At the WC level, neutral Si on the Mg site in chalcopyrite MgSiAs2 [I-42d] (32-atom cell, from the pure elements) (remark: doubtful: it includes the strain energy of another functional's geometry) shows a formation energy E_f of 2.5 eV. At the PW91 level, a Pt-for-Cr substitution in CrV [Pm-3m] (1 in 16) shows a DOS near EF (about ±0.4 eV) of 0.785 states/eV per atom. According to MACE-MPA-0 (machine-learned potential), the (11-20) Ni2TiBaSb2 surface [R3m] (8.5 Å film) has a specific surface energy of 0.9 J m-2. According to r2SCAN+SOC, the (111) fcc Pd surface (13.4 Å film) has a DOS near EF (about ±0.2 eV) of 2.011 states/eV per atom. According to optB88-vdW, the neutral O vacancy (next to 3 Sn) in SnHfO4 [P2_1/m] (24-atom cell) has a calculated maximum gap around the Fermi energy of 1.408 eV and a calculated E_gap (HOMO-LUMO) of 1.408 eV. At the r2SCAN meta-GGA level, neutral Ti on the Hf site (next to 4 C and 2 N) in Ti4Hf2C3N3 [P1] (24-atom cell, from the pure elements) shows a formation energy E_f of 0.0 eV. At the SevenNet-0 (machine-learned potential) level, the neutral Ta vacancy (site 1 of 2) in MoWTa2C4 [Amm2] (24-atom cell, from the pure elements) shows a formation energy E_f of 3.9 eV. At the HSEsol level, a two-dimensional structure of PtMnSeS3 shows a calculated band gap of 0.9 eV. According to DFT (PBEsol), the neutral Li vacancy (site 1 of 2) in NbTaLi2O6 [R3] (40-atom cell) has a calculated maximum gap around the Fermi energy of 3.292 eV and a calculated E_gap (HOMO-LUMO) of 0.000 eV. According to DFT (PBEsol), the (11-20) surface of CrPtTe2 [P-3m1] (4.2 Å film) (remark: doubtful) has a spin polarization near EF of 17.39 %. At the DFT (PBE) level, SiGeC2 [P4/mmm] shows a volume of 10 Å³ per atom. At the DFT (PBEsol) level, the (10-10) Re2N surface [P6_3/mmc] (4.9 Å film) shows a work function Φ of 5.0 eV.